SiSn (No. 8)
functional: GGA-PBE
enthalpy of formation: 0.14 eV per atom

BiP$_6$ (No. 12)
functional: LDA
enthalpy of formation: 0.15 eV per atom